Simulation summary

Formula & Space group & Case & Method & Result & experimental value \\
\hline
Li2SrCa2O4 & R-3m & - & DFT (r2SCAN) & D_calc 3.57 g/cm³; energy above the lowest-energy combination of other phases 39 meV per atom; atomisation energy per atom 4.99 eV atom⁻¹ & - \\
Gd2O2Te & I4/mmm & - & DFT-PBE & D_calc 7.85 g/cm³; energy above the lowest-energy combination of other phases -121 meV per atom; atomisation energy per atom 6.13 eV atom⁻¹ & - \\
CaTaS3 & Cmcm & - & rev-vdW-DF2 & D_calc 5.11 g/cm³; density of states at the Fermi level 0.378 per eV per atom & - \\
CsAuUTe3 & Cmcm & - & r2SCAN+rVV10 & D_calc 7.49 g/cm³; energy above the lowest-energy combination of other phases -48 meV per atom; atomisation energy per atom 3.98 eV atom⁻¹ & - \\
Ba3CoFe2O9 & P63mc & - & DFT (r2SCAN) & D_calc 6.42 g/cm³; energy above the lowest-energy combination of other phases 23 meV per atom; atomisation energy per atom 5.22 eV atom⁻¹ & - \\
CaPt2Si2 & I4/mmm & nonmagnetic calculation & DFT (r2SCAN) & D_calc 9.27 g/cm³; atomisation energy per atom 5.52 eV atom⁻¹; density of states at the Fermi level 0.47 per eV per atom & - \\
CeRhIn & P-62m & - & DFT-PBE & D_calc 8.93 g/cm³; energy above the lowest-energy combination of other phases -18 meV per atom; atomisation energy per atom 4.83 eV atom⁻¹; density of states at the Fermi level 1.61 per eV per atom & - \\
BaLa2O4 & P21/m & - & DFT (r2SCAN) & D_calc 5.37 g/cm³; energy above the lowest-energy combination of other phases 100 meV per atom; atomisation energy per atom 6.37 eV atom⁻¹ & - \\
YCuW2O8 & P-1 & - & DFT (r2SCAN) & D_calc 6.97 g/cm³; energy above the lowest-energy combination of other phases 20 meV per atom; atomisation energy per atom 6.33 eV atom⁻¹ & - \\
LiMnTiBr6 & P312 & - & r2SCAN+U+rVV10 & D_calc 4.21 g/cm³; energy above the lowest-energy combination of other phases 27 meV per atom & - \\
thortveitite-type Tm2Si2O7 & - & - & DFT (r2SCAN) & D_calc 6.08 g/cm³; energy above the lowest-energy combination of other phases -27 meV per atom & density 5.91 g/cm³ (type C (monoclinic), powder, X-ray density) \\
ZrMnAl & Cmcm & - & DFT (r2SCAN) & D_calc 5.56 g/cm³ & - \\
Sr2MgPd2 & Immm & - & DFT (r2SCAN) & D_calc 5.34 g/cm³; energy above the lowest-energy combination of other phases 3 meV per atom; atomisation energy per atom 3.27 eV atom⁻¹; density of states at the Fermi level 0.44 per eV per atom & - \\
NaLuO2 & R-3m & - & DFT-PBEsol & D_calc 7.35 g/cm³ & - \\
PtTaTe5 & Cmcm & - & r2SCAN+rVV10 & D_calc 8.52 g/cm³; energy above the lowest-energy combination of other phases -9 meV per atom; atomisation energy per atom 4.24 eV atom⁻¹; density of states at the Fermi level 0.20 per eV per atom & - \\
TiFeSi & P-62m & - & DFT-PBE & D_calc 5.56 g/cm³; atomisation energy per atom 5.64 eV atom⁻¹; density of states at the Fermi level 0.69 per eV per atom & TiFeSi (ordered Fe2P-type superstructure, orthorhombic, Ima2): density 5.51 g/cm³ (X-ray density) \\
chalcopyrite MnGeAs2 & - & - & DFT (r2SCAN) & D_calc 4.91 g/cm³; atomisation energy per atom 3.40 eV atom⁻¹ & - \\
AgRhO3 & Im-3 & - & DFT-PBE & D_calc 7.69 g/cm³; energy above the lowest-energy combination of other phases 120 meV per atom; atomisation energy per atom 3.92 eV atom⁻¹; density of states at the Fermi level 0.62 per eV per atom & - \\
Ti7Rh9 & Pm-3m & - & DFT-PBE & D_calc 8.78 g/cm³; energy above the lowest-energy combination of other phases 88 meV per atom; atomisation energy per atom 6.20 eV atom⁻¹; density of states at the Fermi level 1.05 per eV per atom & - \\
TiTa2C2 & R-3m & - & r2SCAN+rVV10 & D_calc 11.72 g/cm³; atomisation energy per atom 8.28 eV atom⁻¹; density of states at the Fermi level 0.188 per eV per atom & - \\
rock-salt CaTe & Fm-3m & - & DFT-PBE & D_calc 4.26 g/cm³; energy above the lowest-energy combination of other phases -871 meV per atom; atomisation energy per atom 3.82 eV atom⁻¹ & density 4.33 g/cm³ (B1), cohesive energy 662 kJ/mol (heats of formation) \\
La3AlI3 & Pm-3m & - & DFT (r2SCAN) & D_calc 5.13 g/cm³; energy above the lowest-energy combination of other phases 25 meV per atom; atomisation energy per atom 3.94 eV atom⁻¹; density of states at the Fermi level 0.24 per eV per atom & - \\
GeSi2O6 & Fdd2 & - & DFT-PBE & D_calc 2.63 g/cm³; atomisation energy per atom 5.89 eV atom⁻¹ & - \\
KNaThF6 & P-3 & - & DFT (r2SCAN) & D_calc 5.03 g/cm³; atomisation energy per atom 5.33 eV atom⁻¹ & density 4.985 g/cm³ (single crystal, calculated from X-ray cell, X-ray diffraction) \\